Crystal  Case  Functional  Remark  Reaction energy from the separated reactants to the adsorbed products [eV]
hydroxylated monoclinic HfO2(-111), with 2.3 terminal OH and 2.3 bridging OH per nm²  reaction O-[C3H9Si]* + MoO2Cl2 → O-MoOCl2(O[C3H9Si])* at a full inhibitor layer of (dimethylamino)trimethylsilane (bound by SiMe3(NMe2) + H* → SiC3H9* + C2H7N; 3.1 per nm²), less one molecule per cell,, 1.31 nm² cell  ωB97M-V//r2SCAN+rVV10  not checked against measurements; the reference layer relaxed to a lower form  -1.89